Computed values

compound & space group & system & theory & remark & result & experimental value \\
\hline
YAu & Cmcm & - & HSE06 hybrid DFT & - & wavenumber of the lowest-lying optical phonon at the Brillouin zone centre (negative if imaginary) 71.42 cm-1 & - \\
Pt3Cu2 & R-3m & - & AM05 & - & electronic DOS in a window of about ±0.2 eV centered on the Fermi energy 0.826 states/eV per atom & - \\
InGa3Sb2As2 & Amm2 & - & SevenNet-0 (machine-learned potential) & - & bulk modulus B0 45 GPa & - \\
WC-type RuB & - & (10-10) in-plane biaxial strain of +2% & optB88-vdW & - & wavenumber of the lowest-lying optical phonon at the Brillouin zone centre (negative if imaginary) 466.6 cm-1 & - \\
Lu2InGaN4 & Amm2 & - & r2SCAN+D3(BJ)-ATM & without LO-TO splitting & highest optical phonon frequency at Γ 622 cm-1 & - \\
rhombohedral graphite (C) & R-3m & pressurized to 1.5 GPa & optB88-vdW & doubtful: the k-mesh, or the interpolation on it, may be too coarse; without LO-TO splitting & highest optical phonon frequency at Γ 1554 cm-1 & C (diamond, Fd-3m) at ambient pressure: highest zone-centre phonon = 1332 cm⁻¹ (single crystal, T2g, Raman) \\
Al4BNP4 & R3m & - & GGA-PBEsol & doubtful & CBM effective mass 0.23 m₀ & - \\
In2AlP2As & I-4m2 & (001) in-plane biaxial strain of -1.6% & r2SCAN meta-GGA & - & wavenumber of the lowest-lying optical phonon at the Brillouin zone centre (negative if imaginary) 57.07 cm-1; average κL at 300 K 22.33 W m-1 K-1; lattice thermal conductivity perpendicular to the c axis at 300 K 25.52 W m-1 K-1; isotopically pure lattice thermal conductivity κ_pure at 300 K, averaged over x, y and z 22.36 W m-1 K-1 & - \\
Ga4AlSb5 & Imm2 & shear strain of +2.25% between the [001] and [010] directions & MACE-MPA-0 (machine-learned potential) & without LO-TO splitting & highest optical phonon frequency at Γ 286 cm-1 & - \\
BeTlAlSe4 & I-4 & - & r2SCAN meta-GGA & - & E_form -0.71 eV atom⁻¹ & - \\
CdAs2 & I4122 & - & GGA-PBEsol & without LO-TO splitting & highest optical phonon frequency at Γ 253 cm-1 & - \\
LiHfRhSi & F-43m & - & GGA-PBEsol & - & static k value 26.6 & - \\
In4NPAs2 & P3m1 & - & GGA-PBEsol & - & wavenumber of the lowest-lying optical phonon at the Brillouin zone centre (negative if imaginary) 32.60 cm-1 & - \\
Ca2CuAl7 & P4mm & - & PET-OMAD-S (machine-learned potential) & - & wavenumber of the lowest-lying optical phonon at the Brillouin zone centre (negative if imaginary) 91.03 cm-1 & - \\
SrMg2InSn & I4mm & shear strain of +1.8% between the [110] and [001] directions & HSE06 hybrid DFT & - & electronic DOS in a window of about ±0.2 eV centered on the Fermi energy 0.219 states/eV per atom; E(ε) − E(0) 0.977 meV atom⁻¹; shearing stress 0.615 GPa & - \\
YBiO4 & I41/amd & - & r2SCAN+D3(BJ)-ATM & - & wavenumber of the lowest-lying optical phonon at the Brillouin zone centre (negative if imaginary) -43.92 cm-1; average high-frequency dielectric constant 4.793; zero-frequency electronic refractive index (directional average) 2.189 & - \\